DFT results

[HSE06 on r²SCAN geometries] non-crystalline Ga-Zn oxide of metal composition Ga:Zn = 1:5, O atom (neighbours Ga at 1.79 Å (which has 3 O), Zn at 1.93 Å (4 O), Zn at 2.04 Å (4 O); 2.87 Å from the defect) at an O vacancy (charge +1; the missing O was bonded to 1 Ga and 2 Zn; nearest metals Ga at 1.8 Å, Zn at 1.9 Å, Zn at 2.0 Å, Zn at 3.2 Å and Ga at 3.2 Å) (remark: not checked against measurements; a learned potential made the glass; this form is never the stable one in HSE06): contact hyperfine parameter for O-17 = -24.3 MHz, ¹⁷O hyperfine principal value (smallest in magnitude) = -11.3 MHz, ¹⁷O hyperfine coupling Ayy (intermediate-magnitude principal value) = -11.9 MHz, ¹⁷O hyperfine coupling Azz (largest-magnitude principal value) = -49.7 MHz